Computed values

At the HSE06 hybrid DFT level, Ba$_6$Sr$_2$Pd(111) surface (Fm-3m) (21.6 Å film) shows a theoretical E$_g$ of 0.00 eV.